Simulation summary

Mg₂PCl (P6̄m2, hexagonal) was studied in r2SCAN+rVV10, where its calculated band gap equals 1.6 eV.

Within LDA, HfTi₂Ta₂NbN₆ (Pmm2, orthorhombic) is found to have a density of states within about 0.4 eV of the Fermi level of 0.419 states/eV per atom.

Within AM05, Nb replacing W (next to 8 Al and 4 Cu) in W₂NiCuAl₄ (P4/mmm, tetragonal) (25% Nb-doped) is found to have a density of states within about 0.4 eV of the Fermi level of 0.738 states/eV per atom.

Within rev-vdW-DF2, a (101̄0)-oriented 4H-Ge surface (P6₃/mmc, hexagonal) (13.9 Å slab, dangling bonds saturated with H) is found to have a calculated smallest direct gap of 0.496 eV.

TiCu₂Al (P4mm, tetragonal) was studied in GGA-PBE, where its density of states within about 0.2 eV of the Fermi level equals 0.646 states/eV per atom, its mean Fermi velocity equals 3.612 10⁵ m/s, its shear modulus (Hill average) equals 41.28 GPa, its Young's modulus (Hill average) equals 111.6 GPa, its elastic constant C11 equals 151.7 GPa and its elastic constant C12 equals 109.6 GPa.

Within vdW-DF2, a (110)-oriented LiPS₃ surface (C2/m, monoclinic) (5.6 Å thick film) is found to have a calculated smallest direct gap of 2.101 eV.

Within r²SCAN, TiSn₃S₄Se₄ (C2/m, monoclinic) is found to have a volume of 25 Å³ per atom.

Within r²SCAN, a neutral Ge interstitial in Ge₃Si₅ (P3m1, trigonal) (32-atom supercell) is found to have a calculated gap between filled and empty levels of 0.023 eV.

PbZnSSe (P3m1, trigonal) was studied in LDA (remark: doubtful: the cell's symmetry or starting geometry may have kept it from a lower structure), where its lattice constant a equals 3.830 Å, its lattice constant c equals 6.771 Å, its density equals 7.405 g/cm³, its mean distance to the nearest neighbour equals 2.635 Å and its shortest distance between two atoms equals 2.440 Å.

a (010)-oriented Ta₂W₂Mo surface (Cm, monoclinic) (4.5 Å thick film) was studied in WC, where its density of states within about 0.2 eV of the Fermi level equals 1.192 states/eV per atom.

Within LAK, Sb replacing Se (next to 3 Cr) in CrPtSe₄ (P3̄m1, trigonal) (site fraction 1/16) is found to have a density of states within about 0.4 eV of the Fermi level of 0.263 states/eV per atom, a spin polarisation near the Fermi level of 12.48 %, a net spin moment of the cell of 10.33 μB and a largest spin moment on one atom of 3.123 μB.

Within r²SCAN, Na4Li2MnBrCl7 (Pmm2) (far pair) is found to have a net spin moment of the cell of 10 μB and a largest spin moment on one atom of 4.459 μB.